Computed values

## PS6Tl3 (No. 1)
r2SCAN results
remark: the crystal is unstable
energy given off on taking up O2: 5.24 eV per molecule

## Cs3Sb2Te3 (No. 146)
r2SCAN+rVV10 results
remark: the crystal is unstable
energy given off on taking up O2: 5.63 eV per molecule

## Pb2S4Sn (No. 55)
r2SCAN results
energy given off on taking up O2: 4.11 eV per molecule
mass that the first step takes up as O2: 9.7 %

## CsLaHgTe3 (Cmcm)
r2SCAN results
energy given off on taking up O2: 6.72 eV per molecule
mass that the first step takes up as O2: 1.9 %